Computed values

Tl3Pr in #221 by r²SCAN (remark: 4f levels left out) => calculated band gap 0.00 eV
InNbHfC (0001) surface in #186 by r²SCAN => surface energy 1.92 J/m2
LuScB2O6 in #148 by r²SCAN => electronic permittivity by r2SCAN 3.44
PdAu in I41/amd by r²SCAN => calculated band gap 0.00 eV
Li2B2S5 in #63 by r2SCAN+rVV10 => calculated band gap 2.79 eV
MgBe2Te3 in Cc, temperature: 300, mass of: Be, mass: 65.0 by Boltzmann equation in r2SCAN+rVV10, with Be's mass set to 65 => mean lattice thermal conductivity at 300 K by the Boltzmann equation in r2SCAN, with one element's mass changed 10.21 W/(m K), lattice thermal conductivity in its best direction at 300 K by the Boltzmann equation in r2SCAN, with one element's mass changed 10.84 W/(m K), lattice thermal conductivity in its worst direction at 300 K by the Boltzmann equation in r2SCAN, with one element's mass changed 9.82 W/(m K), ratio of the best direction's lattice thermal conductivity to the worst's at 300 K by the Boltzmann equation in r2SCAN, with one element's mass changed 1.10, mean lattice thermal conductivity with one isotope of each element at 300 K by the Boltzmann equation in r2SCAN, with one element's mass changed 10.50 W/(m K), mean width of the phonons, as a share of their frequency, at 300 K by the Boltzmann equation in r2SCAN, with one element's mass changed 0.60 %
CrScTeO6 in #163 by r²SCAN => bulk modulus 179 GPa
Ca4As2O9 in #165 by r²SCAN => magnetic moment 0.00 μB/atom
CoAsS in #198 by r²SCAN => electron mass in the lightest direction 2.92 mₑ, electron mass in the heaviest direction 2.92 mₑ, electrons' distance to the next band at their edge 0.05 eV, electrons' least distance to the next band, among the states near their edge 0.00 eV, distance from the electrons' edge to the other spin's 0.00 eV, hole mass in the lightest direction 0.57 mₑ
scheelite-type CrTbO4 by r2SCAN+U => shear modulus 63 GPa, Young's modulus 167 GPa
ZnLi2SiTe4 in #121 by strained cells' levels (r2SCAN, without spin-orbit coupling) => electrons' deformation potential 1.7 eV
SnAg3Mg in #63 by r2SCAN, from the Fermi surface => mean plasma frequency 6.09 eV
Cu3CaGe2 in #12 by r²SCAN => formation energy -0.28 eV/atom
HfNb2C3 in P-3m1 by the Boltzmann equation for a metal (r2SCAN, scaled by Ziman's formula, with PBEsol's spin-orbit correction) => phonon-limited resistivity at 77 K by Ziman's formula in r2SCAN, with any correction for spin-orbit coupling 3.41 μΩ cm
Cd2SeS in #122 by r2SCAN+rVV10 => formation energy -0.75 eV/atom
double perovskite Ba2MnMoO6 in Fm-3m by r²SCAN => density 6.32 g/cm³, energy above competing phases -17 meV/atom, cohesive energy 5.68 eV/atom